First-principles data

Task: estimate the PBEsol on HSE06 geometries result for a vacancy of P next to interstitial H in zinc-blende GaP in F-43m (charge +1, spin 1/2, about Cs symmetry, nucleus: P with 4 Ga at 2.34 to 2.36 Å, 2.34 Å from the atom with the most spin) (remark: this charge is never the stable one; the isotropic part lacks core polarization; in a test radical the isotropic part was over 25% off the all-electron value).
Answer: A<sub>iso</sub>(³¹P) 78.6 MHz and axial hyperfine parameter b of phosphorus-31 (with A∥ = a + 2b) 18.3 MHz